Computed values

non-crystalline WO3, reaction W-O + H2S → W-SH + H-O of one molecule with one W-O bond, product of attack on W with 5 O ligands, at one bond of length 1.94 Å selected for a low TS, leaving O attached to 2 W at 105° relative to the bond; r2SCAN+rVV10 (remark: a learned potential made the glass; other bonds change too; its cells are open ones, with large voids; the attacked bond doesn't fully break); Bader charge on the attacked W atom 2.88 e; net Bader charge on the departing O -1.23 e; atoms-in-molecules (AIM) net charge of the molecule's sulfur -0.34 e; partial charge (Bader) on the transferred H 0.65 e